crystal & symmetry & functional & net magnetization [μB/atom] \\
\hline
Ti2Ag5Au & Cmmm & LDA & 0.08 \\
LaMnFeGe2 & I-4m2 & PBEsol & 0.55 \\